{"compound": "monoclinic hafnium dioxide", "space_group": "P2_1/c, #14", "system": "P substitutional on O, O site type: 3 × Hf at mean 2.08 Å, spin polarization 0 μB at q = +3 and 1 μB at q = +2, metastable minimum used for q = +3", "method": "DD-r²SCAN", "remark": "it has rearranged away from the named sites; one charge is never the lowest (negative U); such values missed their lab check", "Franck–Condon shift d_FC in charge state +3, from the geometry of charge state +2 [eV]": 2.22, "Franck–Condon shift d_FC in charge state +2, from the geometry of charge state +3 [eV]": 1.55}
{"compound": "4H-carborundum", "system": "Cd substitutional on Si, Si_h site, net magnetic moment 3 μB when the charge is +1 and 2 μB when it is 0", "method": "DFT-r2SCAN", "remark": "such values missed their lab check", "Franck–Condon shift d_FC in charge state +1, from the geometry of charge state 0 [eV]": 0.23, "Huang-Rhys parameter for charge state +1, from the relaxed geometry of charge state 0": 3.5, "effective mode energy in charge state +1, one-dimensional +1/0 configuration coordinate [meV]": 49, "Franck–Condon shift d_FC in charge state 0, from the geometry of charge state +1 [eV]": 0.24, "Huang-Rhys parameter for charge state 0, from the relaxed geometry of charge state +1": 3.6, "effective mode energy in charge state 0, one-dimensional +1/0 configuration coordinate [meV]": 54}